| Formula | Case | Functional | Remark | Relative energy of substitutional Ta, referenced to the most stable Ta state there [eV] | Relative energy of the substitutional Ta–vacancy pair on Ru sites, referenced to the most stable Ta state there [eV] |
|---|---|---|---|---|---|
| tantalum interfacial diffusion at the coincidence-lattice interface of Ru(0001) against Ti-terminated TiN(111) | matched at 16:13 surface cells, rotated by 13.9°, TiN strained by 0.3% and 0.3% | RPBE | the same calculation in r2SCAN missed its lab check; an idealized interface | 0.00 | 1.53 |